Hf3Ti2W3C4 (P3m1); optPBE-vdW; electronic density of states near the Fermi level (within about 0.4 eV) 0.781 states/eV per atom
vacancy-ordered double perovskite Rb2HfCl6 (Fm-3m), Te substituting for Hf, 1 in 4; hybrid DFT (HSE06) (remark: doubtful: it includes the strain energy of another functional's geometry); substitutional energy 7.32 eV
Cu3SbS4 (P-43m), W substituting for Sb, 1 in 4; DFT (r2SCAN); electronic density of states near the Fermi level (within about 0.4 eV) 0.245 states/eV per atom
InMn5Ti3 (Imm2); BEEF-vdW (remark: doubtful: it includes the strain energy of another functional's geometry); formation energy -0.02 eV per atom
Al8Rh2Ti (Immm), neutral Rh monovacancy (V_Rh), 33-atom simulation cell; r2SCAN+SOC; electronic density of states near the Fermi level (within about 0.4 eV) 0.331 states/eV per atom
W3B2 (P4/mbm), P-on-B substitution (P_B), 1-in-12 replacement; hybrid DFT (HSE06); substitutional energy 1.67 eV
Zn2PdCo (P4/mmm), (1 1 0) surface plane, film thickness 4.1 Å; DFT-PBEsol; WF 4.47 eV
Au3Na2KAs2 (R-3m), neutral K monovacancy (V_K), 32-atom supercell, referenced to the pure elements; hybrid DFT (HSE06) (remark: doubtful: it includes the strain energy of another functional's geometry); ΔEf 2.03 eV
Mo2V9 (C2/m), (1 1 0) surface plane, film thickness 4.0 Å; r2SCAN+SOC (remark: doubtful: it includes the strain energy of another functional's geometry); surface energy 2.87 J m⁻²
RhKF6 (R-3); DFT (LDA); electronic density of states near the Fermi level (within about 0.2 eV) 0.790 states/eV per atom; spin polarization near the Fermi level -99.24 %; maximum site-projected spin moment 1.112 μB
NbSeI (F-43m); r2SCAN+SOC (remark: doubtful: it includes the strain energy of another functional's geometry); formation energy -0.95 eV per atom
mullite-type Fe4Bi2O9, Cl-on-O substitution (Cl_O) (site 1 of 4), 1-in-18 replacement; DFT (r2SCAN) (remark: not the ground state); length of lattice vector a 8.145 Å; lattice constant b 8.548 Å; c 6.114 Å; mean distance between the dopant and its 2 nearest neighbours 2.320 Å; change in average atomic volume 3.403 %